DFT results

Within HSE06-D3(BJ)//r²SCAN+rVV10, the reaction OH* + CF3COOH → O2CCF3* + H2O (surface group's replacement) on α-cristobalite SiO2(101) with single silanols (one OH per surface Si) at 4.9 per nm² (1.63 nm² supercell) (remark: not checked against measurements) is found to have a precursor-state adsorption energy before reaction (negative = bound) of -0.86 eV, an energy of the separated products relative to the separated reactants of 0.05 eV, a reaction energy at the most stable site found, from separated reactants to separated products of 0.00 eV, an energy change from separated reactants to products still adsorbed on the surface of -0.43 eV and a desorption energy E_des (gaseous product) of 0.48 eV.
Within ωB97M-V//r²SCAN+rVV10 with a CCSD(T) cluster correction, the reaction Si-H* + SiMe3Cl → Si-SiMe3* + HCl (ligand exchange on a hydrogen-ended surface) on H-covered Si(100)-(2×1) at 1 ML (one H per dimer atom) (1.18 nm² supercell) (remark: not checked against measurements) is found to have a precursor-state adsorption energy before reaction (negative = bound) of -0.38 eV, an energy of the separated products relative to the separated reactants of 0.73 eV, an energy change from separated reactants to products still adsorbed on the surface of 0.70 eV and a desorption energy E_des (gaseous product) of 0.03 eV.
Within HSE06-D3(BJ)//r²SCAN+rVV10, the reaction AsH3(g) → AsH2* + H* (dissociative adsorption) at neighbouring atoms of two dimers in one row (bare Ge and bare Ge) on unpassivated, adsorbate-free Ge(001) surface, 2×1 (2.56 nm² supercell) (remark: not checked against measurements) is found to have a precursor-state adsorption energy before reaction (negative = bound) of -0.97 eV and a reaction energy ΔE, separated reactants → product of -1.60 eV.
The reaction N-SiHCl2* + NH3 → N-SiHCl(NH2)* + HCl (co-reactant's ligand exchange; following N-H* + SiHCl3 → N-SiHCl2* + HCl; the grafted Si is bonded to one NH of the surface) on β-Si3N4(0001) substrate with reactive-site densities of 6.0 NH2/nm² and 6.0 NH/nm² (1.50 nm² supercell) was studied in ωB97M-V//r²SCAN+rVV10 with a CCSD(T) cluster correction (remark: not checked against measurements), where its precursor-state adsorption energy before reaction (negative = bound) equals -0.34 eV, its energy of the separated products relative to the separated reactants equals 0.43 eV, its energy change from separated reactants to products still adsorbed on the surface equals 0.14 eV and its desorption energy E_des (gaseous product) equals 0.29 eV.
Within r²SCAN+rVV10, the reaction BH3(g) → BH2* + H* (dissociative adsorption) at the two atoms of one dimer (bare Si and bare Si) on clean Si(001)-(2×1) surface with one C substituted just below the reaction site (2.36 nm² supercell) (remark: not checked against measurements) is found to have a precursor-state adsorption energy before reaction (negative = bound) of -2.33 eV and a reaction energy ΔE, separated reactants → product of -2.28 eV.
Within HSE06-D3(BJ)//r²SCAN+rVV10, the reaction Si-H* + Ti(OiPr)4 → Si-Ti(OiPr)3* + iPrOH (ligand exchange on a hydrogen-ended surface) on (2×1)-reconstructed Si0.5Ge0.5(100) surface with each dimer atom capped by a single hydrogen atom (1.22 nm² supercell) (remark: not checked against measurements; one random arrangement of the alloy) is found to have a precursor-state adsorption energy before reaction (negative = bound) of -1.00 eV, an energy of the separated products relative to the separated reactants of 0.06 eV, an energy change from separated reactants to products still adsorbed on the surface of -0.30 eV and a desorption energy E_des (gaseous product) of 0.36 eV.
Within r²SCAN+rVV10, the reaction GaCH3(g) + H* → GaH(CH3)* (insertion in a surface bond) at a surface P atom on H-covered InP(001)-2×2 (one H on each dimer, 1.39 nm² cell) (remark: not checked against measurements) is found to have a precursor-state adsorption energy before reaction (negative = bound) of -0.80 eV and a reaction energy ΔE, separated reactants → product of -1.77 eV.
Within HSE06-D3(BJ)//r²SCAN+rVV10, the reaction O-H* + AlEt3 → O-AlEt2* + C2H6 (first ligand exchange) on amorphous HfO2 with 6.7 OH per nm² (1.19 nm² cell) (remark: not checked against measurements; one patch of a glass that a learned potential made) is found to have a precursor-state adsorption energy before reaction (negative = bound) of -2.14 eV, an energy of the separated products relative to the separated reactants of -3.36 eV, a reaction energy at the most stable site found, from separated reactants to separated products of -3.61 eV, an energy change from separated reactants to products still adsorbed on the surface of -3.76 eV and a desorption energy E_des (gaseous product) of 0.40 eV.